Calculated properties

CrTaO4 (Pmn21), spins ferromagnetic / GGA-PBEsol / average volume per atom: 11.8 Å3/atom
GaIn2P3 (P3m1), +1% (0001) biaxial strain / GGA-PBEsol / hole conductivity effective mass (directional harmonic mean): 0.145 m_0 / energy difference ΔE with respect to the unstrained lattice: 2.036 meV per atom / average in-plane stress (tensile positive): 1.422 GPa
In4Ga2AsSb5 (P3m1) / PET-OMAD-S (machine-learned potential) / C44: 18.71 GPa
TaTiGe2 (Cmmm) / PET-OMat-S (machine-learned potential) / formation enthalpy: -0.27 eV per atom
Mg3HgS2Se2 (P3m1) / GGA-PBEsol (remark: without LO-TO splitting) / top zone-centre optical mode: 361 cm^-1
CdZn2O3 (Cm), +1.2% biaxial strain in the (001) plane / PET-OMat-S (machine-learned potential) / energy difference ΔE with respect to the unstrained lattice: 2.177 meV per atom / average in-plane stress (tensile positive): 2.075 GPa
rock-salt hafnium mononitride (Fm-3m) / GGA-PBE / volumetric mass density: 13.64 g/cm³ / average nearest-neighbor distance: 2.271 Å / lattice constant a: 4.542 Å / average of the 6 shortest interatomic distances from the Hf site: 2.271 Å; vs experiment: density 13.84 g/cm³ (fcc, theoretical density), a = 4.51 Å (cubic, powder)
SnPtTi (F-43m), same cell size and shape as TiPtGe / PBE0 / calculated band-gap energy: 2.22 eV